freestanding HfO2 membrane with (011) faces and 8 cation layers, derived from the polar oIII polymorph (Pca2_1), polar axis [001], H2O-covered surfaces (3 H2O/37 Å² each) | PBEsol on r2SCAN+rVV10 geometries (remark: the same calculation in r2SCAN+rVV10 missed its lab check; includes the effect of the field from its faces' net charge; rough, as the bare film leaves this phase) | energy change from the bare film (per H2O taken up, negative if favorable): -1.097 eV
unsupported (001) nanosheet comprising 2 cationic layers of t-Hf0.5Zr0.5O2 (P42/nmc), 2 O replaced (2 F for each) per 26 Å² surface cell per side, layer-by-layer Hf/Zr ordering, indices of the 3.6 × 3.6 × 5.2 Å bulk cell | r2SCAN+rVV10 (remark: not checked against measurements; the film left that phase as it relaxed, and what it became depends on the search; the bare film was held to its symmetry) | energy change from the bare film (per O replaced by 2 F, taking up HF and giving off H2O, negative if favorable): -2.370 eV
freestanding ZrO2 membrane with (001) faces and 6 cation layers, derived from the polar oIII polymorph (Pca2_1), polar along c, each face carrying 3 H2O per 27 Å² cell, with 1 H⁺ fewer on the positive face and 1 more on the negative face | LDA on r2SCAN+rVV10 geometries (remark: not checked against measurements; rough, as the bare film leaves this phase) | energy change from the bare film (per cell, taking up H2O, negative if favorable): -10.100 eV